First-principles data

CCSD(T)//PBE0-D3(BJ) predicts that the gas-phase reaction Al(N(CH3)2)I2 → AlI2 + N(CH3)2 (remark: not checked against measurements) has a ΔrH(298 K) of 383.1 kJ mol⁻¹.

PBE0-D3(BJ) gives the gas-phase reaction Sc(Me-amd)Cp2 → Sc(CH3NC(CH2)NCH3)Cp + CpH (Me-amd: N,N'-dimethylacetamidinate) (remark: not checked against measurements) a ΔrH(298 K) of 298.6 kJ mol⁻¹ and a reaction entropy at 298 K and 1 bar of 166 J/(mol K).

CCSD(T)//PBE0-D3(BJ) gives the gas-phase reaction CH3NHCHCH2 → CH3NCHCH2 + H (remark: not checked against measurements) a ΔrH(298 K) of 357.6 kJ mol⁻¹.

RPBE//PBE0-D3(BJ) gives the gas-phase reaction SiH3CH2CHCH2 → CH2CHCH2 + SiH3 a ΔrH(298 K) of 251.2 kJ mol⁻¹.

PBE0-D3(BJ) predicts that the gas-phase reaction CH3CHO → CH3CO + H (remark: not checked against measurements) has a ΔrH(298 K) of 360.5 kJ mol⁻¹ and a reaction entropy at 298 K and 1 bar of 120 J/(mol K).

ωB97M-V//PBE0-D3(BJ) gives the gas-phase reaction ZnMe(NHEt) → ZnHMe + HN=CHMe (remark: not checked against measurements) a ΔH_rxn at 298 K of 99.0 kJ mol⁻¹, a ΔG (298 K, 1 bar) of 59 kJ mol⁻¹, a ΔG (500 K, 1 bar) of 29 kJ mol⁻¹ and a ΔG (700 K, 1 bar) of -1 kJ mol⁻¹.

CCSD(T)//PBE0-D3(BJ) gives the gas-phase reaction As(OEt)3 → AsH(OEt)2 + MeCHO (remark: not checked against measurements) a ΔH_rxn at 298 K of 104.8 kJ mol⁻¹.

PBE0-D3(BJ) predicts that the gas-phase reaction Al(N(CH3)2)2I → Al(N(CH3)2)2 + I (remark: not checked against measurements) has a ΔrH(298 K) of 352.0 kJ mol⁻¹ and a reaction entropy at 298 K and 1 bar of 135 J/(mol K).